{"compound": "trigonal NiPdFeMn", "space_group": "P3m1", "system": "(11-20)-oriented surface, slab thickness = 5.1 Å", "method": "HSE06", "calculated band gap [eV]": 0.00}
{"compound": "TiW3N4", "space_group": "Imm2", "method": "r2SCAN+D3(BJ)", "ΔHf [eV per atom]": -0.78}
{"compound": "Ca2Pt2GaSn3", "space_group": "Cm", "system": "(010) surface, 6.6 Å film", "method": "HSE06", "work function φ [eV]": 3.95}
{"compound": "monoclinic Mo8Ta3", "space_group": "C2/m", "system": "(110)-oriented surface, slab thickness = 8.3 Å", "method": "PBEsol", "DOS near EF (about ±0.2 eV) [states/eV per atom]": 0.803}
{"compound": "inverse trirutile Cr2TeO6", "system": "(001)-oriented surface, slab thickness = 18.3 Å", "method": "r²SCAN", "EA [eV]": 6.09}
{"compound": "Ti5AlSb2", "space_group": "C2/c", "method": "TASK", "DOS near EF (about ±0.4 eV) [states/eV per atom]": 0.752}
{"compound": "TlVF2", "system": "film with its surfaces parallel to the (11-20) planes, ~10 Å thick, indexed on the ordered crystal's axes", "method": "PBEsol", "DOS near EF (about ±0.2 eV) [states/eV per atom]": 0.425, "spin polarization P close to the Fermi level [%]": 59.69, "highest spin magnetic moment among all atomic sites [Bohr magnetons]": 2.333}
{"compound": "monoclinic RbCsSb2S4", "space_group": "C2", "method": "PBEsol", "lowest zone-centre optic mode frequency (negative when imaginary) [cm^-1]": 27.22}
{"compound": "rhombohedral Zn3Ni2Pd2", "space_group": "R-3m", "system": "(001)-oriented surface, slab thickness = 12.0 Å", "method": "PBEsol", "avg. NN distance rNN [Å]": 2.432, "vertical distance between the film's topmost and bottommost nuclei [Å]": 10.50, "min. internuclear distance [Å]": 2.320}
{"compound": "tetragonal CuAuPtTi", "space_group": "I-4m2", "method": "PBEsol+DMFT", "calculated band gap [eV]": 0.00}
{"compound": "monoclinic AgCuSc2O4", "space_group": "P2/m", "method": "MACE-MPA-0 (machine-learned potential)", "ScCuO2–ScAgO2 mixing energy (R-3m endmembers as reference) [meV/atom]": 22.96}
{"compound": "monoclinic TaAlSe3S", "space_group": "C2/m", "method": "HSE06+D3(BJ)", "DOS near EF (about ±0.4 eV) [states/eV per atom]": 0.092}